DFT results

- Al2MgSrZn2 (P-3m1): r2SCAN meta-GGA interband part of Im ε(ω) at a photon energy of 3 eV 12, interband part of Im ε(ω) at a photon energy of 5 eV 4.6
- Sr6ZnIn5 (Cmmm): r2SCAN meta-GGA interband part of Im ε(ω) at a photon energy of 3 eV 5.0, interband part of Im ε(ω) at a photon energy of 5 eV 4.5
- HfCuSiP (P4/nmm): r2SCAN meta-GGA interband part of Im ε(ω) at a photon energy of 3 eV 15, interband part of Im ε(ω) at a photon energy of 5 eV 15
- Sn2TaS2 (P63/mmc): r2SCAN+rVV10 interband part of Im ε(ω) at a photon energy of 0.5 eV 67, interband part of Im ε(ω) at a photon energy of 0.75 eV 35, interband part of Im ε(ω) at a photon energy of 1 eV 40, interband part of Im ε(ω) at a photon energy of 1.25 eV 30, interband part of Im ε(ω) at a photon energy of 1.5 eV 21, interband part of Im ε(ω) at a photon energy of 2 eV 11
- Rh3Se2 (C2/c): r2SCAN meta-GGA interband part of Im ε(ω) at a photon energy of 3 eV 18, interband part of Im ε(ω) at a photon energy of 5 eV 4.8
- AlSc3Zn2 (Cmmm): r2SCAN meta-GGA interband part of Im ε(ω) at a photon energy of 0.5 eV 21, interband part of Im ε(ω) at a photon energy of 0.75 eV 6.3, interband part of Im ε(ω) at a photon energy of 1 eV 10, interband part of Im ε(ω) at a photon energy of 1.25 eV 21, interband part of Im ε(ω) at a photon energy of 1.5 eV 28, interband part of Im ε(ω) at a photon energy of 2 eV 22
- Nb14PtW (Cmmm): r2SCAN meta-GGA interband part of Im ε(ω) at a photon energy of 3 eV 19, interband part of Im ε(ω) at a photon energy of 5 eV 18
- Rh4CuAl3 (Pmmm): r2SCAN meta-GGA interband part of Im ε(ω) at a photon energy of 3 eV 12, interband part of Im ε(ω) at a photon energy of 5 eV 4.6
- PSc6Se2Te3 (C2/m): r2SCAN meta-GGA interband part of Im ε(ω) at a photon energy of 0.5 eV 34, interband part of Im ε(ω) at a photon energy of 0.75 eV 20, interband part of Im ε(ω) at a photon energy of 1 eV 17, interband part of Im ε(ω) at a photon energy of 1.25 eV 13, interband part of Im ε(ω) at a photon energy of 1.5 eV 14, interband part of Im ε(ω) at a photon energy of 2 eV 6.5
- Nb2Ta2Tc (I4/mmm): r2SCAN meta-GGA interband part of Im ε(ω) at a photon energy of 3 eV 22, interband part of Im ε(ω) at a photon energy of 5 eV 19
- C2GaNNb4 (P-6m2): r2SCAN meta-GGA interband part of Im ε(ω) at a photon energy of 3 eV 17, interband part of Im ε(ω) at a photon energy of 5 eV 10
- Ca6AgIn2 (P42/mnm): r2SCAN meta-GGA interband part of Im ε(ω) at a photon energy of 0.5 eV 59, interband part of Im ε(ω) at a photon energy of 0.75 eV 53, interband part of Im ε(ω) at a photon energy of 1 eV 56, interband part of Im ε(ω) at a photon energy of 1.25 eV 35, interband part of Im ε(ω) at a photon energy of 1.5 eV 25, interband part of Im ε(ω) at a photon energy of 2 eV 12
- MgRhPdCu (F-43m): r2SCAN meta-GGA interband part of Im ε(ω) at a photon energy of 3 eV 10, interband part of Im ε(ω) at a photon energy of 5 eV 4.9
- BaSrZn3 (Cmcm): r2SCAN+rVV10 interband part of Im ε(ω) at a photon energy of 3 eV 3.6, interband part of Im ε(ω) at a photon energy of 5 eV 3.2
- Al2PdPt4Y (I4/mmm): r2SCAN meta-GGA interband part of Im ε(ω) at a photon energy of 3 eV 17, interband part of Im ε(ω) at a photon energy of 5 eV 7.4
- AlC2GeMo4 (P-6m2): r2SCAN meta-GGA interband part of Im ε(ω) at a photon energy of 3 eV 16, interband part of Im ε(ω) at a photon energy of 5 eV 10
- NiAs-type MnSb (P63/mmc): r2SCAN meta-GGA interband part of Im ε(ω) at a photon energy of 0.5 eV 83, interband part of Im ε(ω) at a photon energy of 0.75 eV 46, interband part of Im ε(ω) at a photon energy of 1 eV 29, interband part of Im ε(ω) at a photon energy of 1.25 eV 22, interband part of Im ε(ω) at a photon energy of 1.5 eV 18, interband part of Im ε(ω) at a photon energy of 2 eV 13
- Ag3Ca4Ga (P4/mmm): r2SCAN meta-GGA interband part of Im ε(ω) at a photon energy of 0.5 eV 60, interband part of Im ε(ω) at a photon energy of 0.75 eV 30, interband part of Im ε(ω) at a photon energy of 1 eV 14, interband part of Im ε(ω) at a photon energy of 1.25 eV 7.7, interband part of Im ε(ω) at a photon energy of 1.5 eV 8.0, interband part of Im ε(ω) at a photon energy of 2 eV 6.6
- Ag2SrY (P4/mmm): r2SCAN meta-GGA interband part of Im ε(ω) at a photon energy of 0.5 eV 52, interband part of Im ε(ω) at a photon energy of 0.75 eV 39, interband part of Im ε(ω) at a photon energy of 1 eV 13, interband part of Im ε(ω) at a photon energy of 1.25 eV 10, interband part of Im ε(ω) at a photon energy of 1.5 eV 6.6, interband part of Im ε(ω) at a photon energy of 2 eV 5.1
- Ge2LuNi (Cmcm): r2SCAN meta-GGA interband part of Im ε(ω) at a photon energy of 0.5 eV 40, interband part of Im ε(ω) at a photon energy of 0.75 eV 39, interband part of Im ε(ω) at a photon energy of 1 eV 31, interband part of Im ε(ω) at a photon energy of 1.25 eV 22, interband part of Im ε(ω) at a photon energy of 1.5 eV 18, interband part of Im ε(ω) at a photon energy of 2 eV 16
- NbPdZr (P4/nmm): r2SCAN meta-GGA interband part of Im ε(ω) at a photon energy of 3 eV 17, interband part of Im ε(ω) at a photon energy of 5 eV 13
- CaGaGe2Pd (I-4m2): r2SCAN meta-GGA interband part of Im ε(ω) at a photon energy of 3 eV 17, interband part of Im ε(ω) at a photon energy of 5 eV 9.5
- Ag3BaCd2 (P6/mmm): r2SCAN meta-GGA interband part of Im ε(ω) at a photon energy of 0.5 eV 56, interband part of Im ε(ω) at a photon energy of 0.75 eV 43, interband part of Im ε(ω) at a photon energy of 1 eV 39, interband part of Im ε(ω) at a photon energy of 1.25 eV 27, interband part of Im ε(ω) at a photon energy of 1.5 eV 18, interband part of Im ε(ω) at a photon energy of 2 eV 8.2
- CaP2Ru2 (I4/mmm): r2SCAN meta-GGA interband part of Im ε(ω) at a photon energy of 3 eV 12, interband part of Im ε(ω) at a photon energy of 5 eV 11